DFT results

Calculations on GaInP2 (space group Cm, No. 8) with r²SCAN yield an E_f of -0.4 eV atom⁻¹.
With SG4, we obtain for KLuPo2 (space group P6_3/mmc, No. 194) (remark: doubtful: it includes the strain energy of another functional's geometry) an E_f of -1.0 eV atom⁻¹.
With WC, we obtain for SeSn3Te2 (space group P-3m1, No. 164) an E_f of -0.4 eV atom⁻¹.
With r²SCAN+rVV10, we obtain for CaHfAu2 (space group P4/mmm) an E_f of -0.6 eV atom⁻¹.
Calculations on AgCuGa2Se4 (space group I-42m) with r²SCAN+D3(BJ)-ATM yield an E_f of -0.5 eV atom⁻¹.
Calculations on Ag4Sn (space group I4/m, No. 87) with vdW-DF-cx (remark: doubtful: it includes the strain energy of another functional's geometry) yield an E_f of 0.0 eV atom⁻¹.
Calculations on C5Ta2V2W (space group P3m1, No. 156) with GGA-PBEsol yield an E_f of -0.2 eV atom⁻¹.
Calculations on Cd3Ga2 (space group P-3m1, No. 164) with r²SCAN yield an E_f of 0.1 eV atom⁻¹.
With SCAN, we obtain for AsGaO3 (space group R3m, No. 160) an E_f of -1.6 eV atom⁻¹.
Calculations on CN2Ta2Ti (space group P-3m1, No. 164) with r²SCAN yield an E_f of -1.2 eV atom⁻¹.
Calculations on Au2RhY (space group I4/mmm, No. 139) with rev-vdW-DF2 (remark: doubtful: it includes the strain energy of another functional's geometry) yield an E_f of -0.7 eV atom⁻¹.
Calculations on Ag2CaSiSSe3 (space group Cm) with PET-OMat-S (machine-learned potential) yield an E_f of -0.7 eV atom⁻¹.
Calculations on S6Te2V3W (space group P3m1, No. 156) with rVV10 yield an E_f of -0.7 eV atom⁻¹.
Calculations on Al2IrMo5 (space group P-4m2, No. 115) with SevenNet-0 (machine-learned potential) yield an E_f of -0.3 eV atom⁻¹.
With MS-B86bl, we obtain for Cs4SiSnZn2 (space group Amm2, No. 38) an E_f of 0.0 eV atom⁻¹.
Calculations on F6GaIn2Na (space group R-3m, No. 166) with GGA-PBEsol yield an E_f of -2.3 eV atom⁻¹.
With HSE, we obtain for Cl6Cs2SnZn (space group Fm-3m, No. 225) an E_f of -1.5 eV atom⁻¹.
With MACE-MPA-0 (machine-learned potential), we obtain for Co6Ga3NbTi2 (space group Immm, No. 71) an E_f of -0.5 eV atom⁻¹.
With r²SCAN, we obtain for Al2NiRu2Ti (space group Cmmm, No. 65) an E_f of -0.8 eV atom⁻¹.
With r²SCAN, we obtain for Br2Cl4Cs2InNa (space group I4/mmm, No. 139) an E_f of -1.9 eV atom⁻¹.
With HSE, we obtain for CaO2Sr (space group P4/mmm, No. 123) an E_f of -2.8 eV atom⁻¹.
Calculations on Au9LiPd2 (space group P-3m1, No. 164) with GGA-PBEsol yield an E_f of -0.2 eV atom⁻¹.
Calculations on Pd2NiSi6 (space group P-3m1) with HSE yield an E_f of -0.2 eV atom⁻¹.
Calculations on NbCo2Pt (space group Fm-3m) with GGA-PBEsol yield an E_f of -0.2 eV atom⁻¹.
Calculations on La2MgO6V (space group R-3, No. 148) with r²SCAN+D3(BJ) yield an E_f of -3.4 eV atom⁻¹.
Calculations on H2Rb2Te (space group C2/c, No. 15) with mBEEF yield an E_f of -0.7 eV atom⁻¹.
Calculations on B6GaTi2 (space group R-3m, No. 166) with PET-OMat-S (machine-learned potential) yield an E_f of -0.5 eV atom⁻¹.
Calculations on CdGa2Se2Te2 (space group C2, No. 5) with PET-MAD-S 1.6 (machine-learned potential) yield an E_f of -0.6 eV atom⁻¹.
With WC, we obtain for CdO (space group Pm-3m, No. 221) an E_f of -0.7 eV atom⁻¹. In experiments on CdO (Fm-3m), the formation enthalpy is -258.35 kJ/mol, or -1.3388 eV/atom (single crystal, 298 K).
With r²SCAN+D3(BJ)-ATM, we obtain for Ag3CuNb6 (space group Amm2, No. 38) an E_f of 0.1 eV atom⁻¹.
Calculations on Mg2Ni3Sc (space group P4/mmm, No. 123) with r²SCAN yield an E_f of -0.2 eV atom⁻¹.
With r²SCAN, we obtain for BaIn2Sb (space group P4mm, No. 99) an E_f of -0.6 eV atom⁻¹.